Simulation summary

In2GaAlAs3P (Pmm2) was studied in PBE+D3, where its computed band gap equals 0.32 eV.
Within GGA-PBE, S substituting for N (4-fold site) in AlBN2 (Pm) (1 in 16) (remark: doubtful: it includes the strain energy of another functional's geometry) is found to have a substitution energy of 1.40 eV.
The (0001) surface of C40 VSi2 (P6422) (8.5 Å film) was studied in GGA-PBEsol, where its work function equals 4.07 eV. Experimentally, VSi2 (P6222) has a work function of 3.2 eV (298 K).
Within GGA-PBE, SnSiO4(100) (P2_1) (13.9 Å thick) is found to have an electron affinity of 5.59 eV.